DFT results

ωB97X-D3(BJ) predicts that the product complex of the gas-phase silylation TaCp(CO)4 + SiH4 → Ta(SiH3)(CO)4 + CpH (2S+1 = 1) has a Ta-C distance (bond that the reaction breaks) of 2.31 Å, a Ta-C Mayer bond order (bond that the reaction breaks) of 2.21, a H-Si distance (bond that the reaction breaks) of 4.52 Å, a H-Si Mayer bond order (bond that the reaction breaks) of 0.00, a Ta-Si distance (bond that the reaction forms) of 2.66 Å and a Ta-Si Mayer bond order (bond that the reaction forms) of 0.78.